With rev-vdW-DF2, we obtain for the elementary step MoOCl4* → MoCl4* + O* on NH-covered Mo(110) with 5.3 preadsorbed NH per nm² (lateral cell area: 1.12 nm²) (remark: the layer rearranges into a higher form than its reference, and a lower one may exist) a breaking Mo-O bond distance at the TS of 2.79 angstrom, a TS imaginary mode frequency with a frozen slab (absolute value) of 22 1/cm, a net atomic Bader charges summed over the adsorbate in the transition state of -2.39 e and a ΔZPE‡ (forward) of 0.00 eV.